Task: estimate the r2SCAN meta-GGA result for CrRh$_5$Pd$_2$ (I4/mmm, No. 139).
Answer: mean Bader charge on chromium atoms 1.05 e, mean Bader charge on rhodium atoms -0.17 e and mean Bader charge on palladium atoms -0.09 e

Q: What does r2SCAN meta-GGA give for SrCa$_3$Ag (P2$_1$/m, No. 11)?
A: The mean Bader charge on strontium atoms is 0.93 e, the mean Bader charge on calcium atoms is 0.66 e and the mean Bader charge on silver atoms is -2.90 e.

Q: What does r2SCAN meta-GGA give for Sr$_5$InGa$_4$ (P4/mmm, No. 123)?
A: The mean Bader charge on strontium atoms is 1.28 e, the mean Bader charge on indium atoms is -1.22 e and the mean Bader charge on gallium atoms is -1.29 e.

Q: What does r²SCAN+rVV10 give for Sr$_2$Ca$_2$Sb$_2$O (I4/mmm, No. 139)?
A: The mean Bader charge on strontium atoms is 1.42 e, the mean Bader charge on calcium atoms is 1.41 e, the mean Bader charge on antimony atoms is -2.06 e and the mean Bader charge on oxygen atoms is -1.55 e.

Q: What does r²SCAN+U give for Rb$_2$CoF$_4$ (I4/mmm, No. 139)?
A: The mean Bader charge on rubidium atoms is 0.90 e, the mean Bader charge on cobalt atoms is 1.53 e and the mean Bader charge on fluorine atoms is -0.83 e.

Task: estimate the r2SCAN meta-GGA result for MgHf$_3$In$_4$ (Pmna, No. 53).
Answer: mean Bader charge on magnesium atoms 1.47 e, mean Bader charge on hafnium atoms 0.78 e and mean Bader charge on indium atoms -0.95 e

Q: What does r2SCAN meta-GGA give for V$_2$RhGa (I4/mmm, No. 139)?
A: The mean Bader charge on vanadium atoms is 0.54 e, the mean Bader charge on rhodium atoms is -0.91 e and the mean Bader charge on gallium atoms is -0.17 e.

Task: estimate the r2SCAN meta-GGA result for Hf$_4$Co$_2$Zn$_5$ (P2/m, No. 10).
Answer: mean Bader charge on hafnium atoms 1.37 e, mean Bader charge on cobalt atoms -1.35 e and mean Bader charge on zinc atoms -0.56 e

Task: estimate the r2SCAN meta-GGA result for Sr$_3$Zn$_{11}$ (Immm, No. 71).
Answer: mean Bader charge on strontium atoms 1.31 e and mean Bader charge on zinc atoms -0.36 e

Q: What does r²SCAN+U+rVV10 give for CrSbF$_{10}$ (P2$_1$/c, No. 14)?
A: The mean Bader charge on chromium atoms is 2.46 e, the mean Bader charge on antimony atoms is 3.39 e and the mean Bader charge on fluorine atoms is -0.59 e.

Q: What does r2SCAN meta-GGA give for Ti$_2$Bi (I4/mmm, No. 139)?
A: The mean Bader charge on titanium atoms is 0.61 e and the mean Bader charge on bismuth atoms is -1.22 e.

Task: estimate the r²SCAN+rVV10 result for Cs$_2$RbTl$_2$Br$_7$ (I4/mmm, No. 139).
Answer: mean Bader charge on cesium atoms 0.87 e, mean Bader charge on rubidium atoms 0.90 e, mean Bader charge on thallium atoms 0.88 e and mean Bader charge on bromine atoms -0.63 e